Formula & Space group & Case & Functional & Result & expt. \\
\hline
Nb$_2$CN & No. 164 & ε$_{biaxial}$ = +2%, strain plane (0001) & DFT (PBEsol) & lattice constant a 3.073 Å; lattice constant c 5.368 Å & - \\
HfTiO4 & P2/c & - & DFT (PBE) & lattice constant a 5.510 Å; lattice constant b 5.522 Å; lattice constant c 5.810 Å; density 6.180 g/cm³; mean distance to the nearest neighbour 1.962 Å; β of the conventional cell 118.1 ° & HfTiO4 (Pbcn): density 7.21 g/cm³ \\
NaPb & P4/mmm & - & DFT (PBEsol) & lattice constant a 3.369 Å; lattice constant c 4.834 Å; density 6.965 g/cm³; mean distance to the nearest neighbour 3.369 Å; shortest distance between two atoms 3.369 Å & - \\
Zr$_6$CN$_5$ & No. 10 & - & DFT (PBEsol) & lattice constant a 5.607 Å; lattice constant b 3.233 Å; lattice constant c 7.908 Å & - \\
AlInAsSb & No. 25 & germanium-on-arsenic substitution, 12.5% Ge doping & DFT (PBEsol) & lattice constant a 4.284 Å; lattice constant b 4.337 Å; lattice constant c 6.137 Å; mean distance from the doped site to its 4 nearest neighbours 2.548 Å; change in volume per atom 0.034 % & - \\
GaAlPAs & No. 26 & - & DFT (PBEsol) & lattice constant a 3.923 Å; lattice constant b 6.790 Å; lattice constant c 6.458 Å; density 3.912 g/cm³; mean distance to the nearest neighbour 2.386 Å; shortest distance between two atoms 2.366 Å & - \\
Hf3Zr2N5 & C2/m & - & DFT (PBE) & lattice constant a 5.587 Å; lattice constant b 3.227 Å; lattice constant c 13.35 Å & - \\
VOCl & - & freestanding sheet & DFT (PBEsol) & lattice constant a 3.274 Å; lattice constant b 3.831 Å; height between the outermost atoms 4.958 Å & - \\
Hf$_2$CN & No. 2 & - & r2SCAN meta-GGA & lattice constant a 3.244 Å; lattice constant b 5.612 Å; lattice constant c 5.616 Å & - \\
MoNbS$_3$Se & No. 156 & - & PBE+D3(BJ) & lattice constant a 3.258 Å; lattice constant c 12.08 Å & - \\
Ga2SeS & Pmn21 & - & r2SCAN meta-GGA & lattice constant a 3.740 Å; lattice constant b 9.177 Å; lattice constant c 5.692 Å; density 4.258 g/cm³; mean distance to the nearest neighbour 2.385 Å; shortest distance between two atoms 2.321 Å & - \\
Sn$_2$Si$_3$Ge$_5$ & No. 8 & - & r2SCAN meta-GGA & lattice constant a 7.061 Å; lattice constant b 4.091 Å; lattice constant c 16.86 Å & - \\
In$_3$GaAs$_4$ & No. 160 & tellurium-on-arsenic substitution (site 3 of 4), sublattice concentration 1/16 & DFT (PBE) & lattice constant a 4.344 Å; lattice constant c 42.38 Å; mean distance from the doped site to its 4 nearest neighbours 2.859 Å; change in volume per atom 2.475 % & - \\
GaAl$_3$O$_6$ & No. 148 & - & DFT (PBE) & lattice constant a 4.929 Å; lattice constant c 13.69 Å & - \\
Ti$_2$HfN$_3$ & No. 139 & oxygen-on-nitrogen substitution (next to 4 Hf and 2 Ti), sublattice concentration 1/15 & r2SCAN meta-GGA & lattice constant a 3.076 Å; lattice constant c 13.12 Å; mean distance from the doped site to its 6 nearest neighbours 2.272 Å; change in volume per atom 0.167 % & - \\
Ni7Si4 & P-6m2 & Zn substituting for Ni (next to 3 Si), 1 in 21 & DFT (PBEsol) & lattice constant a 3.839 Å; lattice constant c 9.690 Å; mean distance from the doped site to its 3 nearest neighbours 2.316 Å; change in volume per atom 0.824 % & - \\